DFT results

compound & space group & functional & remark & result \\
\hline
monoclinic ordered Al$_{1.5}$Ga$_{0.5}$Se$_{2}$Te$_{0.5}$S$_{0.5}$ & Pm & HSE & - & mean distance from Ga to its 4 nearest neighbours 2.446 Å; mean distance from Al to its 4 nearest neighbours 2.422 Å \\
monoclinic ordered In$_{0.5}$Ga$_{0.25}$Al$_{0.25}$P$_{0.5}$As$_{0.5}$ & C2 & HSE & - & mean distance from Ga to its 4 nearest neighbours 2.419 Å; mean distance from In to its 4 nearest neighbours 2.590 Å \\
monoclinic ordered In$_{0.5}$Ga$_{0.5}$Te$_{0.5}$S$_{0.5}$ & Pm & r²SCAN+D3(BJ) & - & mean distance from Ga to its 4 nearest neighbours 2.535 Å; mean distance from In to its 4 nearest neighbours 2.671 Å \\
monoclinic ordered In$_{0.75}$Ga$_{0.25}$Te$_{0.5}$S$_{0.5}$ & Pm & r²SCAN+D3(BJ) & - & mean distance from Ga to its 4 nearest neighbours 2.484 Å; mean distance from In to its 4 nearest neighbours 2.721 Å \\
monoclinic Ga$_{6}$PAs$_{2}$Sb$_{3}$ & Cm & HSE & - & mean distance from Ga to its 4 nearest neighbours 2.544 Å \\
AlGaS3 & Cc & r²SCAN & - & mean distance from Ga to its 4 nearest neighbours 2.298 Å; mean distance from Al to its 4 nearest neighbours 2.270 Å \\
monoclinic In$_{2}$AlGa$_{3}$Te$_{5}$Se & Cm & HSE06+D3 & - & mean distance from Ga to its 4 nearest neighbours 2.616 Å; mean distance from Al to its 4 nearest neighbours 2.645 Å \\
monoclinic ordered Al$_{0.5}$Ga$_{0.5}$SnTe & P2/m & rVV10 & - & mean distance from Ga to its 4 nearest neighbours 2.782 Å; mean distance from Al to its 4 nearest neighbours 2.739 Å \\
orthorhombic GaScMgSe4 & P222 & HSE & - & mean distance from Ga to its 4 nearest neighbours 2.428 Å \\
orthorhombic ordered Al$_{0.5}$Ga$_{0.5}$Sb$_{0.5}$As$_{0.5}$ & Cmmm & HSE & - & mean distance from Ga to its 4 nearest neighbours 2.584 Å \\
Cu4GaFe3S8 & C2 & r²SCAN & not the ground state & mean distance from Ga to its 4 nearest neighbours 2.291 Å; mean distance from Fe to its 4 nearest neighbours 2.287 Å \\
Ba2Ag2Al2Ga3Sn & C2 & r²SCAN & - & mean distance from Ga to its 4 nearest neighbours 2.704 Å; mean distance from Sn to its 4 nearest neighbours 2.901 Å \\